Computed values

MgWS4 in C2/c; rVV10 (remark: doubtful); harmonic mean of the directional hole effective masses: 0.422 mₑ
AlAsO4 in F-43m; r2SCAN meta-GGA (remark: doubtful); harmonic mean of the directional hole effective masses: 1.784 mₑ
KTlAgTaSe4 in I222, No. 23; r²SCAN+D3(BJ)-ATM; harmonic mean of the directional hole effective masses: 0.923 mₑ
Ba2CaMgC4O12 in Pm; r2SCAN meta-GGA (remark: doubtful); harmonic mean of the directional hole effective masses: 2.337 mₑ